Simulation summary

r2SCAN predicts that TaNbPt8 [P4/m] has a density of states within about 0.4 eV of the Fermi energy of 0.941 states/eV per atom, a highest Γ-point phonon frequency of the simulation cell of 187.6 cm-1 and an enthalpy of mixing ΔH_mix from the I4/m end members TaPt₄ and NbPt₄ of -0.362 meV/atom.

PBEsol predicts that Cu1 Pd2 V1 [F222, no. 22] has a cell volume per atom of 13.4 Å^3/atom.

PBEsol predicts that Mn2InGe [I4mm] has a density of states within about 0.2 eV of the Fermi energy of 0.655 states/eV per atom, an avg. Fermi velocity v_F of 1.745 10⁵ m/s, a spin polarization ratio near the Fermi energy of 10.50 %, a shear modulus (VRH average) of 81.70 GPa, an E_VRH of 206.6 GPa and a single-crystal elastic constant C11 of 261.1 GPa.

LDA gives Ni2 W1 [P6/mmm, no. 191] a density of states within about 0.2 eV of the Fermi energy of 0.740 states/eV per atom and an avg. Fermi velocity v_F of 4.472 10⁵ m/s.

TASK predicts that N4 Ti3 [C2/m, no. 12] has a CBM effective mass of 0.65 m_0.

ωB97X gives AgCs2GaF6 [P-3m1] a computed smallest direct gap of 10.04 eV.

PBEsol predicts that BaHfSiO5 [C2/c] has a computed energy band gap of 4.26 eV.

TASK predicts that perovskite GdScO₃ (uniaxial strain ε = +1% along [100]) has a magnetization M of 1.40 μ_B/atom.